Simulation summary

## TiN(100) (clean surface), inhibitor layer of acetone (bound by acetone → C3H5O* + ½ H2), cell footprint 1.78 nm²
rev-vdW-DF2//r2SCAN+rVV10 results
remark: r2SCAN+rVV10 missed its lab check on layers' densities and losses
saturation density of molecules, until sites are exhausted or further molecules bind over 0.5 eV more weakly than the first: 3.4 molecules per nm²

## amorphous WO3 slab with a surface OH density of 4.1 per nm², modeling the native oxide on tungsten, reaction O-H* + Ru(PhEt)(Et-chd) → O-Ru(Et-chd)(PhEt·H)* (Ru(PhEt)(Et-chd) = (1-ethyl-1,4-cyclohexadiene)(ethylbenzene)ruthenium), surface cell area 1.46 nm², p = 10 Pa
transition-state theory on rev-vdW-DF2//r2SCAN+rVV10 results
remark: this method missed its lab check on sticking probabilities; a lower path may exist; an electron probably moves on adsorption; crowded by its periodic images; one patch of a glass that a learned potential made; the adsorbed molecule is an ion; the path runs on past a lower product; the product can fall back, so it assumes a further step that takes 1 s; with estimated vibrations
lg(r_net / s⁻¹) per site, competing pathways excluded, T = 150 °C: -4.4
lg(r_net / s⁻¹) per site, competing pathways excluded, T = 250 °C: -5.5
lg(r_net / s⁻¹) per site, competing pathways excluded, T = 350 °C: -6.9
lg(r_net / s⁻¹) per site, competing pathways excluded, T = 450 °C: -8.0

## amorphous Al2O3 with 7.2 OH per nm², reaction O-H* + MoO2(acac)2 → O-MoO2(acac)* + Hacac (MoO2(acac)2 = bis(acetylacetonato)dioxomolybdenum) at a full inhibitor layer of aniline (bound by aniline + OH* → C6H6N* + H2O; 4.5 per nm²), less one molecule per cell,, 1.11 nm² cell
r2SCAN+rVV10 results
remark: one patch of a glass that a learned potential made; the slab has a lower form
Bader atomic charge of the H atom taking part in the reaction, at the transition state: 0.65 e
Bader atomic charge of the Mo atom taking part in the reaction, at the transition state: 2.50 e

## clean Cu(111), reaction [C4H9S]* + Si(OH)(OtBu)3 → OH* + [C4H9S]Si(OtBu)3 (Si(OH)(OtBu)3 = tris(tert-butoxy)(hydroxy)silane) at a full inhibitor layer of butanethiol (bound by BuSH → C4H9S* + ½ H2; 6.1 per nm²), cell footprint 1.48 nm²
r2SCAN+rVV10 results
remark: not checked against measurements; a surface atom is drawn up, over an unknown barrier; an inhibitor lifts off the surface, over an unknown barrier; from a constrained structure, not a true saddle
energy of the transition state with respect to the separated reactants: 4.65 eV
ΔE‡ (from the adsorbed state): 5.22 eV

## a-HfO2 with an OH site density of 6.7 sites/nm², reaction CHO2* + H2O → HCOOH + OH* at a full inhibitor layer of HCOOH (bound by HCOOH + OH* → CHO2* + H2O; 6.7 per nm²), surface cell area 1.19 nm², p = 10 Pa
transition-state theory on optB88-vdW//r2SCAN+rVV10 results
remark: r2SCAN+rVV10 missed its lab check on layers' densities and losses; a higher saddle may lie on the way; an unconfirmed saddle; one patch of a glass that a learned potential made; with estimated vibrations
Arrhenius parameter Ea for the rate constant from the adsorbed state at 250 °C: 1.28 eV
log10 of the surface reaction rate constant relative to the adsorbed state, k in s⁻¹, T = 250 °C: 3.0
lg(k_rev/s⁻¹), T = 250 °C: 7.6
log10 of the fraction of impinging molecules that react at 250 °C: -8.1

## (110)-oriented W with a (2×1) superstructure of O in threefold hollows (one O per two surface W atoms), reaction [C4H9S]* + Hf(NMe2)4 → NMe2* + [C4H9S]Hf(NMe2)3 (Hf(NMe2)4 = tetrakis(dimethylamido)hafnium) at a full inhibitor layer of butanethiol (bound by BuSH → C4H9S* + ½ H2; 5.3 per nm²), less one molecule per cell,, cell footprint 1.70 nm²
rev-vdW-DF2//r2SCAN+rVV10 results
remark: not checked against measurements; from a constrained structure, not a true saddle; the reference layer relaxed to a lower form
energy of the transition state with respect to the separated reactants: 2.82 eV
ΔE‡ (from the adsorbed state): 3.35 eV

## a-Si3N4 with 4.3 NH2/nm² and 4.3 NH/nm², reaction N-H* + Hf(NMe2)4 → N-Hf(NMe2)3* + HNMe2 (Hf(NMe2)4 = tetrakis(dimethylamido)hafnium) at a full inhibitor layer of benzoic acid (bound by PhCOOH + NH2* → C7H5O2* + NH3; 4.3 per nm²), less one molecule per cell,, cell footprint 1.16 nm²
r2SCAN+rVV10 results
remark: one patch of a glass that a learned potential made; the slab has a lower form
Bader atomic charge of the H atom taking part in the reaction, at the transition state: 0.48 e
Bader atomic charge of the Hf atom taking part in the reaction, at the transition state: 2.52 e

## AlN(0001), with NH2 on three in four of the top Al atoms and NH3 on the rest, carrying the product of Ru(PhEt)(Et-chd) → Ru(PhEt)* + Et-chd, reaction Ru(PhEt)* + H2 → Ru(H2)* + PhEt (with the co-reactant's H-H bond parted), cell footprint 1.00 nm²
r2SCAN+rVV10 results
remark: not checked against measurements; the polar slab has an unscreened field; the precursor's own reaction is doubtful
E(separated products) − E(separated reactants): 0.86 eV

## clean Ru(0001), triisobutylaluminium adsorbed on a full inhibitor layer of butanethiol (bound by BuSH → C4H9S* + ½ H2; 5.7 per nm²), cell footprint 1.57 nm²
transition-state theory on r2SCAN+rVV10 results
remark: not checked against measurements; with estimated vibrations
base-10 logarithm of the rate constant for desorption of the intact molecule in s⁻¹ at 150 °C: 12.4

## clean ruthenium (0001) versus OH-terminated amorphous SiO2 (4.1 OH/nm²), initial uptake of dicobalt hexacarbonyl tert-butylacetylene with no inhibitor, at 10 Pa precursor
transition-state theory on optB88-vdW//r2SCAN+rVV10 (no better than guessing on published processes) results
remark: r2SCAN+rVV10 missed its lab check on sticking probabilities; first steps on ideal surfaces, not a film's selectivity; one patch of a glass that a learned potential made; the slab has a lower form; this approach missed its lab check on selectivity; uptake on Ru(0001) may be too high; uptake on SiO2 is rough
log10 of the relative uptake rate on Ru(0001) versus SiO2 at 150 °C: 8.5
log10 of the relative uptake rate on Ru(0001) versus SiO2 at 250 °C: 7.7
log10 of the relative uptake rate on Ru(0001) versus SiO2 at 350 °C: 7.2

## Mo native oxide, modeled as a-MoO3 with 4.1 OH/nm², reaction O-H* + Ru(tmm)(CO)3 → O-Ru(CO)3(tmm·H)* (Ru(tmm)(CO)3 = tricarbonyl(trimethylenemethane)ruthenium) at a full inhibitor layer of butylphosphonic acid (bound by BuPO3H2 + OH* → PC4H10O3* + H2O; 3.4 per nm²), less one molecule per cell,, cell footprint 1.46 nm²
HSE06-D3(BJ)//r2SCAN+rVV10 results
remark: not checked against measurements; from a constrained structure, not a true saddle; one patch of a glass that a learned potential made; the reference layer relaxed to a lower form
energy of the transition state with respect to the separated reactants: 1.05 eV
transition-state energy difference between the inhibited and uninhibited surfaces (inhibited − uninhibited, each at its best site): 1.07 eV

## a-SiO2 with an OH site density of 4.1 sites/nm², reaction O-[C3H9Si]* + Y(MeCp)3 → O-Y(MeCp)2* + [C3H9Si]MeCp (Y(MeCp)3 = tris(methylcyclopentadienyl)yttrium) at a full inhibitor layer of (dimethylamino)trimethylsilane (bound by SiMe3(NMe2) + H* → SiC3H9* + C2H7N; 2.8 per nm²), less one molecule per cell,, cell footprint 1.45 nm²
r2SCAN+rVV10 results
remark: not checked against measurements; a higher saddle may lie on the way; from a constrained structure, not a true saddle; one patch of a glass that a learned potential made; the slab has a lower form
energy of the transition state with respect to the separated reactants: 2.51 eV
ΔE‡ (from the adsorbed state): 3.44 eV

## bare Mo(110), reaction [C6H13S]* + MoCl5 → Cl* + [C6H13S]MoCl4* at a full inhibitor layer of hexanethiol (bound by HexSH → C6H13S* + ½ H2; 5.9 per nm²), 1.54 nm² cell, gas at 10 Pa
transition-state theory on optB88-vdW//r2SCAN+rVV10 results
remark: not checked against measurements; each molecule is taken to wait as the bound ion; from a constrained structure, not a true saddle; the adsorbed precursor is ionized, so this holds only at about one per cell; the product can fall back, so it assumes a further step that takes 1 s; the top may be a constrained point on the way into the layer; with estimated vibrations
lg(r_net / s⁻¹) per site, competing pathways excluded, T = 250 °C: -15.7
lg(r_net / s⁻¹) per site, competing pathways excluded, T = 400 °C: -12.4
lg(r_net / s⁻¹) per site, competing pathways excluded, T = 550 °C: -10.9

## Cu2O(100) with 5.6 bridging OH per nm² (a model of copper's native oxide), carrying the product of O-H* + CoCp2 → O-Co(C5H5)* + CpH, reaction Co(C5H5)* + H2 → CoH(C5H5)* + H* (with that H on an atom that held the fragment), 1.43 nm² cell
r2SCAN+rVV10 results
remark: the precursor's own reaction is doubtful
dTS(H–O) of the bond formed in the reaction: 1.26 angstrom
dTS(Co–H) of the bond formed in the reaction: 1.59 angstrom
interatomic H–H distance at the TS for a bond that breaks: 1.04 angstrom
lower limit on the imaginary-mode wavenumber at the TS: 1097 cm-1
ZPE contribution to the energy of the transition state measured from the separated reactants: 0.10 eV

## Si-OH/Ge-H-terminated Si0.5Ge0.5(100), every dimer having OH on its Si and H on its Ge, on alternate sides of the row, reaction HfCl4 → HfCl3* + Cl* (opening one of the surface's Si-Si bonds), surface cell area 1.22 nm², p = 10 Pa
transition-state theory on optB88-vdW//r2SCAN+rVV10 results
remark: r2SCAN+rVV10 missed its lab check on sticking probabilities; a lower path may exist; one random arrangement of the alloy; with estimated vibrations
log10 of the surface reaction rate constant relative to the adsorbed state, k in s⁻¹, T = 250 °C: -11.5

## bare RuO2(110), reaction Hf(NMe2)4 → Hf(NMe2)3* + NMe2* (Hf(NMe2)4 = tetrakis(dimethylamido)hafnium), 1.18 nm² cell, gas at 10 Pa
transition-state theory on optB88-vdW//r2SCAN+rVV10 results
remark: r2SCAN+rVV10 missed its lab check on sticking probabilities; an upper limit; its electronic state is in doubt; no saddle was found; r2SCAN+rVV10's magnetism here may be an artefact
log10 of the fraction of impinging molecules that react at 250 °C: 0.0

## hydroxylated w-ZnO(0001) with 5.6 bridging OH nm⁻², reaction MoO2Cl2 → MoO2Cl* + Cl* at a full inhibitor layer of (dimethylamino)trimethylsilane (bound by SiMe3(NMe2) + H* → SiC3H9* + C2H7N; 2.8 per nm²), surface cell area 1.44 nm², p = 10 Pa
transition-state theory on rev-vdW-DF2//r2SCAN+rVV10 results
remark: not checked against measurements; a product has no bond to the surface, and might desorb; a surface atom is drawn up, over an unknown barrier; from a constrained structure, not a true saddle; the polar slab has an unscreened field; the product can fall back, so it assumes a further step that takes 1 s; the top may be a constrained point on the way into the layer; with estimated vibrations
lg(r_net / s⁻¹) per site, competing pathways excluded, T = 250 °C: -9.8
lg(r_net / s⁻¹) per site, competing pathways excluded, T = 400 °C: -10.7
lg(r_net / s⁻¹) per site, competing pathways excluded, T = 550 °C: -11.2

## (OH + H)/Si(100)-(2×1) (1 OH and 1 H per dimer, all OH on the same side of the row), reaction O-H* + RuCp2 → O-Ru(C5H5)* + CpH (RuCp2 = bis(cyclopentadienyl)ruthenium), surface cell area 1.18 nm², p = 10 Pa
transition-state theory on HSE06-D3(BJ)//r2SCAN+rVV10 results
remark: r2SCAN+rVV10 missed its lab check on sticking probabilities; with estimated vibrations
Arrhenius parameter Ea for the rate constant from the adsorbed state at 250 °C: 2.25 eV
log10 of the surface reaction rate constant relative to the adsorbed state, k in s⁻¹, T = 250 °C: -9.3
lg(k_rev/s⁻¹), T = 250 °C: 5.1
log10 of the fraction of impinging molecules that react at 250 °C: -18.6

## bare CoSi2(111), ending in a Si-Co-Si trilayer, reaction Hf(NMe2)4 → Hf(NMe2)3* + NMe2* (Hf(NMe2)4 = tetrakis(dimethylamido)hafnium) at a full inhibitor layer of (dimethylamino)trimethylsilane (bound by SiMe3(NMe2) → SiC5H14N* + H*; 2.7 per nm²), 1.10 nm² cell, gas at 10 Pa
transition-state theory on optB88-vdW//r2SCAN+rVV10 results
remark: not checked against measurements; a surface atom is drawn up, over an unknown barrier; from a constrained structure, not a true saddle; with estimated vibrations
Arrhenius parameter Ea for the rate constant from the adsorbed state at 250 °C: 4.32 eV
log10 of the surface reaction rate constant relative to the adsorbed state, k in s⁻¹, T = 250 °C: -34.3
log10 of the fraction of impinging molecules that react at 250 °C: -44.9

## H/Ge(100)-(2×1) at one H per dimer atom, MoCl5 adsorbed, cell footprint 1.28 nm²
r2SCAN+rVV10 results
remark: an electron probably moves on adsorption
shortest distance from the molecule's Mo to the surface's H: 1.97 angstrom
largest Mo-Cl bond stretch on adsorption: 8 %